DFT results

reaction cyclo[CH2CH2CHCHCH]* → CpH* + H* on Ru/Si-terminated CsCl-type RuSi(110) by rev-vdW-DF2 (remark: this method missed its lab check) -> activation barrier from the adsorbed reactant 0.71 eV
BPSG with an atomic ratio B:P:Si = 3:2:14 (modeled as Si28B6P4O75), reaction B-O + H2 → B-H + H-O of one molecule with one B-O bond, one representative 1.35 Å B–O bond in a 149° B–O–Si linkage, with 3 O ligands on the attacked B and 1 B and 1 Si on the leaving O by r2SCAN+rVV10 (remark: this method missed its lab check on reaction energies; the glass is a bond-switching model; the attacked bond doesn't fully break) -> free energy of reaction (each gas at 1 bar, 25 °C) 1.29 eV, free energy of reaction (each gas at 1 bar, 400 °C) 1.81 eV, free energy of reaction (each gas at 1 bar, 900 °C) 2.50 eV
amorphous SiO2 surface with a coverage of 4.1 OH/nm², etch step (*O)3SiF + FNO(g) → (*O)2SiF2 + *ONO (FNO breaking the Si-O back bond), at the Si atom initially bonded to one F (1.58 Å) and three O (1.60, 1.61, 1.63 Å), 1.60 Å bond cleaved, 1.45 nm² surface cell by r2SCAN+rVV10 (remark: not checked against measurements; one patch of a glass that a learned potential made; one site of one small amorphous model; the reference surface relaxed to a lower form; the surface is metastable, as it has a lower form) -> adsorption energy before reaction (negative if bound) -0.51 eV, reaction energy (from the separated reactants to the product) -0.07 eV, reaction energy (from the separated reactants to the product, at the best site found) -1.39 eV
pristine Ir(111) surface, reaction SiH2Cl* → SiH2* + Cl* (further dissociation; following SiH2Cl2 → SiH2Cl* + Cl*; the grafted Si is bonded to two Ir of the surface), A = 1.02 nm² per surface cell by rev-vdW-DF2//r2SCAN+rVV10 (remark: not checked against measurements; a ligand had already left the adsorbed group, unlike in the equation; the starting fragment isn't quite the equation's) -> activation barrier 0.18 eV, reverse barrier 0.13 eV
NH3-mediated Si–O bond hydrolysis in Si(OH)3–OSiH3 (SiO2 cluster model) in water, extra explicit waters: 3, etchant: 1 M, mechanism: associative by LC-ωPBE-D3(BJ)/SMD//B3LYP-D4 (remark: this method missed its lab check) -> Gibbs energy barrier at 25 °C (largest rise from the reactants or any minimum reached first) 64.7 kJ/mol, log10 of the Eyring rate per bond in s⁻¹ (25 °C, 1 mol/L of etchant) 1.5
a-InGaO (In:Ga = 1:5), O atom (neighbours Ga at 1.85 Å (which has 4 O), Ga at 1.89 Å (3 O), Ga at 1.96 Å (6 O); 3.03 Å from the defect) at an O vacancy (charge +1; the missing O was bonded to 3 Ga; nearest metals Ga at 1.6 Å, Ga at 1.8 Å, Ga at 2.1 Å, Ga at 3.2 Å and Ga at 3.9 Å) by r²SCAN (remark: not checked against measurements; a learned potential made the glass; this form is never the stable one in HSE06) -> isotropic ¹⁷O hyperfine coupling -41.7 MHz, principal ¹⁷O hyperfine value (smallest in size) -28.3 MHz, principal ¹⁷O hyperfine value (middle in size) -28.8 MHz, principal ¹⁷O hyperfine value (largest in size) -67.8 MHz
gas-phase dissociative ionization e⁻ + AlH3(SMe2) → AlH3⁺ + Me2S + 2 e⁻ by B2GP-PLYP-D3(BJ)//ωB97X-D3(BJ) (remark: not checked against measurements) -> thermochemical threshold energy at 0 K 11.21 eV
elementary step NH3* → NH2* + H* on O-covered Ru(10-15) with 8.9 preadsorbed O atoms per nm², in-plane cell area 1.35 nm² by RPBE//rev-vdW-DF2 (remark: the barrier may be too high, as the path starts above the reactants' lowest state; the layer rearranges into a higher form than its reference, and a lower one may exist; the search may have missed a lower arrangement of the layer) -> energy of the transition state less that on the clean surface, both relative to the gas 0.47 eV